DFT results

compound; symmetry; theory; result
CaLaNi8C2; P6/mmm; r2SCAN; volume 12.3 Å³ per atom
CaRh₂Ga₂; P4/nmm; r2SCAN; "plasma frequency 3.75 eV; rms Fermi velocity 5.40 ×10⁵ m/s; resistivity times mean free path 19.5 ×10⁻¹⁶ Ω m²; lowest plasma frequency 2.77 eV; highest plasma frequency 4.16 eV; resistivity times mean free path along best axis 16.1 ×10⁻¹⁶ Ω m²"